Calculated properties

Crystal  Space group  System  Method  Remark  Result  expt.
AgCuSn<sub>2</sub>  #123  -  r²SCAN  without LO-TO splitting  highest optical phonon frequency at Γ 117 cm^-1  -
SiO2  C2  +0.75% uniaxial strain along [100]  r²SCAN  -  lattice constant a 7.659 Å; unit-cell parameter b 11.92 Å; unit-cell edge length c 4.911 Å; density 1.950 g/cm³; ⟨d<sub>NN</sub>⟩ 1.613 Å; minimum distance from O to its nearest neighbors 1.603 Å  unstrained SiO2 (amorphous, fused quartz fiber): density 2.2 g/cm³
Ga2TeSe  R3m  +1.5% biaxial strain in the (0001) plane  rev-vdW-DF2  -  V/N 28 A^3/atom  -
BeZn<sub>3</sub>O<sub>4</sub>  #115  -  r2SCAN+D3(BJ)  -  calculated E<sub>g</sub>^dir 1.799 eV  -
Tl<sub>2</sub>MgGeS<sub>4</sub>  #121  -  GGA-PBEsol  -  V/N 23 A^3/atom  -
SnSiO4  Cmmm  -  PET-OMat-S+D3(BJ) (machine-learned potential)  -  V/N 10 A^3/atom  -
half-Heusler HfPdSn  #216  -2.4% biaxial strain parallel to (111)  GGA-PBEsol  -  ΔE vs. the undeformed cell 20.51 meV per atom; mean in-plane stress σ<sub>∥</sub> (positive = tensile) -6.651 GPa  -
Sc2RhNi  P4/mmm  on the lattice of Sc2RhPd  r2SCAN+rVV10  -  calculated energy band gap 0.0 eV  -